Simulation summary

r2SCAN gives H at the coincidence interface of W(001) with TiN(001) (one solute atom per 0.80 nm², matched at 8:9 surface cells, rotated by 45°, TiN strained by -0.2% and -0.2%) (remark: not checked against measurements; an idealized interface, with no sites tried inside the TiN) a free surface segregation energy, bulk W interstitial site → W fracture surface (negative when surface-bound) of -1.96 eV.